Simulation summary

formula, symmetry, system, method, result, measured
trigonal CsInBiH, "P3m1, no. 156", -, DFT-PBEsol, lowest zone-centre optic mode frequency (negative when imaginary) 53.37 cm^-1; onset of the high-absorption region (α ≥ 10/μm) 1.495 eV; reflectivity at 589 nm 37.74 %; index of refraction n for 589 nm light 3.775; Im(ñ) at 589 nm 1.204; index of refraction n for 193 nm light 0.607, -
Co2Pt3Ni2, I4mm, -, HISS, calculated band-gap energy 0.00 eV, -
hexagonal Sr4PdCuZn2, "P-62m, no. 189", -, DFT-HSE06, calculated band-gap energy 0.00 eV, -
M-Nb2O5, -, uniaxial strain ε = +2% along [110], MGGAC, CBM effective mass 0.62 m₀, unstrained Nb2O5 (phase not stated): electron mass 3 m_e (density-of-states)
orthorhombic Cs4Au2PBi, "Amm2, no. 38", -, DFT-PBEsol, volume 38.2 Å^3/atom, -
A15 Nb3Si, "Pm-3n, no. 223", -, DFT (LDA), calculated band-gap energy 0.00 eV, "band gap 0 eV (A15, a metal, no gap)"
orthorhombic Ag2CuSnTe4, "Fmm2, no. 42", -, DFT-PBEsol, electronic DOS in a window of about ±0.4 eV centered on the Fermi energy 0.422 states/eV per atom, -
trigonal Nb2ZrSeTe5, "P3m1, no. 156", "(0001) in-plane biaxial strain of +2.4%, no out-of-plane cell relaxation", vdW-DF-cx, electronic DOS in a window of about ±0.2 eV centered on the Fermi energy 0.703 states/eV per atom, -
orthorhombic Cs2RbTaS2Se2, "Ccc2, no. 37", -, DFT-r2SCAN, CBM effective mass 1.04 m₀, -
Cl, Cmce, +2.25% uniaxial strain along [100], r²SCAN+D3(BJ), CBM effective mass 2.29 m₀, -
cubic Fe3Ge, "Pm-3n, no. 223", -, DFT-PBEsol, magnetization M 1.71 μB/atom, "Fe3Ge (ε (hexagonal), P63/mmc): saturation moment per atom 1.65 μB"
LiBa2CuAs2, P-6m2, -, PET-OMAD-S (machine-learned potential), compression modulus 45 GPa, -